Calculated properties

interstitial hydrogen near the SiO₂-on-Si₀.₇₅Ge₀.₂₅(110) interface, Si₀.₇₅Ge₀.₂₅ strained to Si, 9.4 Å deep in Si₀.₇₅Ge₀.₂₅ (interface 2), coordination 1 Ge + 1 Si in charge state +1, 1 Si in charge state -1
functional: DFT-HSE06
remark: one site in one model; a metastable level; includes a wider rearrangement of the stack; this method missed its lab check
transition level above valence band of Si0.75Ge0.25 (+1/0): 0.71 eV
transition level below conduction band of Si0.75Ge0.25 (+1/0): 0.18 eV
transition level above valence band of amorphous SiO2 (+1/0): 4.56 eV
transition level below conduction band of amorphous SiO2 (+1/0): 2.91 eV